DFT results

We ran r2SCAN on Sr6PdAu2N in P21/c and found that its resistivity times mean free path along worst axis is 50.7 ×10⁻¹⁶ Ω m².